First-principles data

Formula & System & Method & Remark & Energy change on moving the solute from its most stable site in bulk Cu to this site (negative if bound) [eV] \\
\hline
fcc Cu asymmetric Σ75 grain boundary (3 -4 0)/(2 -11 10) (52.2°) with interstitial F & site no. 3 of 62 in order of increasing energy from a machine-learning potential, 1.04 solutes per nm² & r2SCAN & not checked against measurements; may depend on the cell's size & -1.15 \\